Computed values

Task: estimate the r2SCAN+rVV10 result for Pd2Se3 [Pmmn].
Answer: formation energy of a surface Se vacancy 1.70 eV

Task: estimate the r2SCAN+rVV10 result for AgCd₂AlSe₄ [I4̄2m, No. 121].
Answer: formation energy of a surface Se vacancy 1.63 eV

Task: estimate the r2SCAN+D4 result for GeSb4Se7 [P-3m1].
Answer: formation energy of a surface Se vacancy 1.65 eV

Q: What does r2SCAN+rVV10 give for Tl2BaSe2 [R-3m]?
A: The formation energy of a surface Se vacancy is 3.87 eV.